First-principles data

Crystal & Space group & System & Method & Remark & Result \\
\hline
LuPtAs & P63/mmc & r2SCAN structure & LAK & - & resistivity–mean free path product for transport along a, constant-λ approximation 44.5 ×10⁻¹⁶ Ω m²; ρλ along the c axis at constant λ 16.9 ×10⁻¹⁶ Ω m²; ρλ product (constant mean free path, from the direction-averaged conductivity) 28.8 ×10⁻¹⁶ Ω m² \\
amorphous InGaZnO$_{4}$ & - & Zn atom (bonded to 4 O; 3.13 Å from the defect) at an O vacancy holding one H (charge -1; as H on metal; the missing O was bonded to 1 In, 2 Ga and 1 Zn; nearest metals Ga at 2.0 Å, Zn at 2.0 Å, Ga at 2.2 Å, In at 2.4 Å and Zn at 3.3 Å) & r²SCAN & not checked against measurements; a learned potential made the glass; it may ionize in a larger cell; metals trap two of the electrons, and in HSE06 such forms are almost never as stable as charge +1; without the cell's charged background, about 0.2 eV higher per unit of positive charge; with the core hole its sign may differ & Zn 1s binding energy shift in the initial-state approximation, relative to the Zn mean in the pristine film 0.09 eV; Zn 1s binding energy shift without final-state effects, relative to the same atom in the absence of the defect 0.06 eV \\
an isolated pair of neutral Kr and Os atoms & - & lowest electronic state found, relative to the separate atoms & scalar-relativistic CCSD(T) & not checked against measurements; lacks spin-orbit coupling, which matters here; less sure, as one determinant describes the pair poorly & interatomic potential energy U(r) at r = 2 Å 3.701 eV \\
gaseous W(nPr)F5 & - & - & PBE0-D3(BJ) & - & W-L bond length (L bound through C) 2.103 Å; smallest W-F interatomic distance, central atom to ligand 1.842 Å; longest W-F bond length, centre to ligand 1.855 Å; central W atomic charge from intrinsic atomic orbitals 2.32 e; q(W) of the central atom from Bader analysis 3.25 e \\
the gas-phase dissociative ionization e⁻ + TMDSO → CH3SiH(O)CH3⁺ (rearranged) + SiHMe2 + 2 e⁻ & - & parent molecule: 1,1,3,3-tetramethyldisiloxane & ωB97M-V//ωB97X-D3(BJ) & not checked against measurements & E$_{th}$ (thermochemical, 0 K) 10.87 eV \\
t-Hf$_{0.5}$Zr$_{0.5}$O$_{2}$:Gd (P42/nmc) with 6.25% Gd on the cation sublattice and 1.56% charge-compensating V_O on the O sublattice & - & epitaxial constraint: polar phase (111), biaxial strain +2%, orientation of lowest energy for this phase, 1 SQS, Hf$_{15}$Zr$_{15}$Gd$_{2}$O$_{63}$ & HSE06 on r2SCAN+rVV10 geometries & not checked against measurements; the tetragonal cell is distorted, and is tetragonal only on average; 4f levels left out & calculated electronic band gap (counting any defect levels) 5.55 eV \\
Si dangling-bond defect of the Si_2O≡Si type near the interface of HfO$_{2}$ on Si(001) & - & 0.6 Å into the Si from interface 2, the lower (001) face of Si against HfO2, total charge 0, reaction: Si• + NH3 → Si-NH2 + H & HSE06 + transition-state theory with a kT/h prefactor & one path at one site in one model; the bonds that change differ from those named; the released atom ends up bonded, not free; not checked against measurements & log10 k_−1 (k_−1 in s⁻¹, reverse step, ZPE-corrected) at 125 °C 6.9; log10 k_−1 (k_−1 in s⁻¹, reverse step, ZPE-corrected) at 400 °C 9.6 \\
fluorinated β-Ga2O3(010), with 11.6 F per nm² & - & reaction Ga* + 3 F* + 2 CH3SH(g) → Ga vacancy + GaF(SCH3)2(g) + 2 HF(g) at a top Ga atom (originally bonded to 3 F and 2 O), 1.37 nm² cell & RPBE//r2SCAN+rVV10 & r2SCAN+rVV10 missed its lab check on which materials etch; the surface is metastable, as it has a lower form & overall reaction energy per atom removed 1.86 eV \\